First-principles data

formula, theory, remark, result
the reaction SiCl2CH3* → CH3* + SiCl2* on Ru(0001), harmonic transition-state theory on rev-vdW-DF2, this method missed its lab check on barriers, "log10 of the forward rate constant in s⁻¹ at 200 °C 5.0; log10 of the forward rate constant in s⁻¹ at 300 °C 6.3; log10 of the forward rate constant in s⁻¹ at 400 °C 7.2; log10(k_rev/s⁻¹) at 300 °C, per site at unit coverages 5.2"
reaction Mo((CH3)3CN)2(N(CH3)2)2* + O* → Mo((CH3)3CN)2(CH3NCH2)(N(CH3)2)* + OH* on Mo(110), harmonic transition-state theory on optB88-vdW//rev-vdW-DF2, the same calculation in rev-vdW-DF2 missed its lab check on barriers, "200 °C forward rate constant per site at unit coverages, log10(k/s⁻¹) -2.1; 300 °C forward rate constant per site at unit coverages, log10(k/s⁻¹) 0.5; 400 °C forward rate constant per site at unit coverages, log10(k/s⁻¹) 2.3; log10(k_rev/s⁻¹) at 300 °C, per site at unit coverages 1.6"